HSE06 gives TiRuAl2 in F-43m an a of 6.090 Å, a density ρ of 5.967 g/cm^3, an average nearest-neighbor distance of 2.637 Å, a shortest center-to-vertex distance in the Ti coordination polyhedron of 2.637 Å and a distance from titanium to the furthest atom in its first coordination sphere of 2.637 Å.

PBEsol gives PdPtCu2O4 in P2/m (uniaxially strained by -1% along [001]) a power reflection coefficient at 589 nm of 65.46 %, an index of refraction n for 589 nm light of 1.207, an extinction coefficient at 589 nm of 3.018, an index of refraction n for 193 nm light of 1.021 and an extinction coefficient at 193 nm of 1.220.